* Sn2PtS6 (space group C2/m, No. 12), 2D slab, 2-layer stack: HSE06@PBE electron affinity 4.61 eV